Computed values

ωB97X-D3(BJ) run on gaseous YCl2(NHtBu)⁻, doublet, anion of: (tert-butylamido)dichloroyttrium finished: Hirshfeld atomic charge of Y = 0.17 e, Hirshfeld partial charge on each chlorine atom = -0.40 e, net Hirshfeld charge of the tert-butylamide ligand = -0.37 e, Y Hirshfeld spin population = 0.93, Hirshfeld ρs per Cl atom = 0.02, Hirshfeld spin population of the NHtBu ligand = 0.04